PtNiSi₂ (Pm), +0.8% (001) biaxial strain by SevenNet-l3i5 (machine-learned potential) -> V/N 14 Å3/atom
Zr₄N₂O₅ (I4cm), +2% (110) biaxial strain by GGA-PBEsol -> calculated energy band gap 2.3 eV